First-principles data

Calculations on Si-doped Σ3 (112)[1-10] symmetric tilt grain boundary of fcc Ir (areal solute density 1/0.72 nm⁻²) with r2SCAN (remark: this method missed its lab check) yield a min E_seg vs. substitutional solute in bulk Ir (E_seg < 0: segregation favored) of -0.50 eV.